DFT results

LDA gives Se3S5 [No. 1] (remark: doubtful: it includes the strain energy of another functional's geometry) an energy of mixing from Se and S in the C2221 structure of 31.74 meV/atom.